DFT results

When monoclinic ordered YSc1.5In0.5AlN4 [Pm] is calculated with vdW-DF, the hole mass (harmonic mean over directions) is 0.530 m_e.
We ran DFT-PBEsol on a freestanding sheet of CrVBr5Cl (remark: doubtful) and found that its ionization potential is 5.53 eV.
When the (110) surface of rock-salt TiN [Fm-3m] (7.4 Å film) is calculated with DFT-PBE, the work function is 3.08 eV. Measurements on TiN (Fm-3m) find a work function of 3.75 eV.
When B substituting for C in Si2GeC [P63mc] (1 in 8) is calculated with DFT (LDA) (remark: doubtful: it includes the strain energy of another functional's geometry), the substitution energy is -1.34 eV.
We ran hybrid DFT (HSE06) on a freestanding sheet of ordered PtTe0.5S0.5Se and found that its calculated band gap is 1.60 eV.
We ran DFT (LDA) on a freestanding sheet of alpha-tin monoxide (1-layer) and found that its cleavage energy is 0.63 J/m².
We ran revPBE on the cubic gallium antimonide(110) surface (slab thickness = 6.6 Å) (remark: doubtful: it includes the strain energy of another functional's geometry) and found that its surface energy is 0.39 J/m².
When the orthorhombic Cu3AgO2(110) surface [Cmce] (slab thickness = 8.7 Å) is calculated with r²SCAN+D4, the electron affinity is 5.19 eV.
When monoclinic ordered CaHf0.75Zr0.25S3 [Pm] is calculated with DFT-PBEsol, the calculated band gap is 0.45 eV.
We ran DFT (r2SCAN) on germanium incorporated on the lead sublattice in cubic PbSn3Se4 [Pm-3m] (1 of 4 replaced) (remark: doubtful: the cell's symmetry or starting geometry may have kept it from a lower structure) and found that its mean distance from the doped site to its 6 nearest neighbours is 2.895 Å.
We ran DFT-PBEsol on the rock-salt gadolinium monosulfide(110) surface (slab thickness = 3.9 Å) (remark: not the ground state) and found that its largest spin moment on one atom is 6.904 μB.
We ran DFT-PBEsol on monoclinic WTa3O8 [C2/m] and found that its volume is 11.5 Å³ per atom.
We ran DFT (LDA) on tetragonal Pb4AuRh [I422] and found that its density of states within about 0.2 eV of the Fermi level is 0.489 states/eV per atom.
When phosphorus incorporated on the arsenic sublattice (next to 3 Al and 1 In) in orthorhombic Al2InAs3 [C222] (1 of 12 replaced) is calculated with DFT (LDA), the calculated widest gap near the Fermi level is 1.197 eV and the calculated gap between filled and empty levels is 1.197 eV.
We ran DFT-PBE on the cinnabar-type cadmium telluride(10-10) surface (slab thickness = 5.2 Å) and found that its electron affinity is 4.07 eV. Measurements on CdTe (F-43m) find an electron affinity of 4.28 eV (p-type).
We ran DFT-PBEsol on the hexagonal ordered W0.5Mo0.5C(11-20) surface [P-6m2] (slab thickness = 7.2 Å) and found that its surface energy is 3.95 J/m².